DFT results

HSE06 hybrid DFT gives an O vacancy with added N near the interface of amorphous Al2O3 on amorphous InGa3Zn2O8 (5.2 Å into the amorphous Al2O3 from interface 1) (remark: one site in one model; this method missed its lab check) an isotropic 14N hyperfine splitting constant of the atom bearing the most spin density, in the +3 charge state of 31.4 MHz.

HSE06 hybrid DFT gives N-decorated O vacancy near the interface of amorphous HfO$_{2}$ on amorphous In$_{2}$O$_{3}$ (at a depth of 2.4 Å in amorphous In$_{2}$O$_{3}$ from interface 1) (remark: one site in one model; this method missed its lab check) an isotropic 14N hyperfine splitting constant of the atom bearing the most spin density, in the 0 charge state of 21.2 MHz.

HSE06 hybrid DFT predicts that a single oxygen vacancy flanked by 2 N that substitute for 2 O, near the interface of amorphous Al$_{2}$O$_{3}$ on amorphous InGaZnO$_{4}$ (at a depth of 2.4 Å in amorphous InGaZnO$_{4}$ from interface 1) (remark: one site in one model; the defect moves or rebonds away from this site; this method missed its lab check) has an isotropic 14N hyperfine splitting constant of the atom bearing the most spin density, in the +1 charge state of 32.8 MHz.

HSE06 hybrid DFT gives N-decorated O vacancy near the interface of amorphous Al$_{2}$O$_{3}$ on amorphous In$_{3}$GaZn$_{2}$O$_{8}$ (at a depth of 0.4 Å in amorphous Al$_{2}$O$_{3}$ from interface 1) (remark: one site in one model; this method missed its lab check) an isotropic 14N hyperfine splitting constant of the atom bearing the most spin density, in the 0 charge state of 19.7 MHz.

HSE06 hybrid DFT gives O vacancy with added N near the amorphous SiO$_{2}$/amorphous InGaZnO$_{4}$ interface (model 2) (at a depth of 1.7 Å in amorphous SiO$_{2}$ from interface 1) (remark: one site in one model; this method missed its lab check) an isotropic 14N hyperfine splitting constant of the atom bearing the most spin density, in the +2 charge state of 36.1 MHz.

HSE06 hybrid DFT gives an N dangling bond (backed by three Ga) near the interface of Al2O3 on GaN(0001) (1.2 Å into the GaN from interface 2, the N face, (000-1), of GaN against Al2O3) (remark: one site in one model; this method missed its lab check) an isotropic 14N hyperfine splitting constant of the atom bearing the most spin density, in the 0 charge state of 32.9 MHz.

HSE06 hybrid DFT gives N substituting for O, with H added, near the a-HfO$_{2}$/a-InGaZn$_{4}$O$_{7}$ interface (at a depth of 2.7 Å in amorphous InGaZn$_{4}$O$_{7}$ from interface 1) (remark: one site in one model; the passivant doesn't stay bonded at the defect; this method missed its lab check) an isotropic 14N hyperfine splitting constant of the atom bearing the most spin density, in the +1 charge state of 25.9 MHz.

HSE06 hybrid DFT predicts that a single oxygen vacancy flanked by 2 N that substitute for 2 O, near the interface of amorphous HfO$_{2}$ on amorphous InGa$_{3}$Zn$_{2}$O$_{8}$ (at a depth of 0.7 Å in amorphous InGa$_{3}$Zn$_{2}$O$_{8}$ from interface 1) (remark: one site in one model; the defect moves or rebonds away from this site; this method missed its lab check) has an isotropic 14N hyperfine splitting constant of the atom bearing the most spin density, in the +4 charge state of 26.1 MHz.

HSE06 hybrid DFT gives N on O's site with added H near the interface of amorphous Al2O3 on bixbyite In2O3(001) (2.5 Å into the bixbyite In2O3 from interface 1) (remark: one site in one model; the passivant doesn't stay bonded at the defect; this method missed its lab check) an isotropic 14N hyperfine splitting constant of the atom bearing the most spin density, in the +3 charge state of 31.7 MHz.

HSE06 hybrid DFT gives an N dangling bond bonded to two Si, close to the interface of Si$_{3}$N$_{4}$ on polar Al$_{0.25}$Ga$_{0.75}$N faces (3.3 Å into the amorphous Si3N4 from interface 1, the metal face, (0001), of Al0.25Ga0.75N against Si3N4) (remark: one site in one model; this method missed its lab check) an isotropic 14N hyperfine splitting constant of the atom bearing the most spin density, in the 0 charge state of 25.1 MHz.

HSE06 hybrid DFT predicts that an O vacancy with added N near the interface of amorphous Al2O3 on amorphous InGaZn4O7 (2.2 Å into the amorphous InGaZn4O7 from interface 1) (remark: one site in one model; this method missed its lab check) has an isotropic 14N hyperfine splitting constant of the atom bearing the most spin density, in the +3 charge state of 16.3 MHz.